We ran DFT (r2SCAN) on CaCoIrP2 in I-4m2 and found that its Co 3d orbital occupancy per atom is 8.0, its EF-referenced center of mass of the occupied Co 3d partial DOS is -2.30 eV, its Ir 5d orbital occupancy per atom is 8.1, its EF-referenced center of mass of the occupied Ir 5d partial DOS is -4.04 eV, its P 3p orbital occupancy per atom is 3.8 and its EF-referenced center of mass of the occupied P 3p partial DOS is -5.38 eV.

When Bi2Ni4Zr3Sb2 in No. 121 is calculated with DFT (r2SCAN), the Bader volume averaged over Zr sites is 15.0 Å³, the Bader volume averaged over Ni sites is 16.7 Å³, the Bader volume averaged over Bi sites is 28.6 Å³ and the Bader volume averaged over Sb sites is 29.5 Å³.

When tin-119 Mössbauer spectra of SnAuAg4 in No. 38 is calculated with DFT (r2SCAN), the δIS (Sn, rel. to CaSnO3 or SnO2) is 2.24 mm/s, the quadrupolar splitting for Sn is -0.44 mm/s, the tin electric field gradient (Vzz) is 5.21 ×10²¹ V/m² and the EFG asymmetry parameter η at the Sn site is 0.40.

When SrVP2O8 in No. 12 is calculated with r2SCAN+U, the Bader volume averaged over Sr sites is 17.6 Å³, the Bader volume averaged over V sites is 6.8 Å³, the Bader volume averaged over P sites is 2.8 Å³ and the Bader volume averaged over O sites is 15.1 Å³.

We ran r2SCAN+rVV10 on RhBa6S2Cl3 in No. 12 and found that its magnetic moment at the Rh site is -0.05 μB.

When CoAu6Zn12 in R-3m is calculated with DFT (r2SCAN), the abs(m_spin) on Co (SOC) is 1.30 μB.

When Cs3ScU2Te6 in C2/m is calculated with r2SCAN+rVV10 shifted to the HSE06 gap, the b-axis refractive index at 589 nm is 2.26, the a-axis refractive index at 589 nm is 2.27 and the index of refraction at 589 nm for light polarized perpendicular to the ab-plane is 2.42.

When C8H9I3O2Te in P-1 is calculated with r2SCAN+rVV10, the conduction-band effective mass is 1.70 m_e.

We ran r2SCAN+rVV10 on C8H6N2S6 in No. 14 and found that its conduction-band effective mass is 0.87 m_e.

We ran DFT (r2SCAN) on Cu14MgSi in No. 38 and found that its plasma frequency is 5.80 eV, its rms Fermi velocity ⟨v_F²⟩^(1/2) is 6.92 ×10⁵ m/s, its product of electrical resistivity ρ and carrier mean free path λ is 10.9 ×10⁻¹⁶ Ω m², its minimum plasma energy ħω_p is 5.45 eV, its largest principal value of ωp is 6.16 eV and its product of resistivity and electron mean free path along the most favourable axis is 9.93 ×10⁻¹⁶ Ω m².

When Zr5NbRu6 in Immm is calculated with DFT (r2SCAN), the Zr 4d orbital occupancy per atom is 2.9, the EF-referenced center of mass of the occupied Zr 4d partial DOS is -3.19 eV, the Nb 4d orbital occupancy per atom is 4.0, the EF-referenced center of mass of the occupied Nb 4d partial DOS is -3.31 eV, the Ru 4d orbital occupancy per atom is 7.4 and the EF-referenced center of mass of the occupied Ru 4d partial DOS is -3.09 eV.

When GaCrCo2 in No. 123 is calculated with DFT (r2SCAN), the Cr NQCC (absolute value) is 0.285 MHz, the highest Cr NQR frequency is 0.143 MHz, the gallium electric field gradient (Vzz) is -4.01 ×10²¹ V/m², the EFG asymmetry parameter η at the Ga site is 0.00, the Ga NQCC (absolute value) is 16.6 MHz and the highest Ga NQR frequency is 8.28 MHz.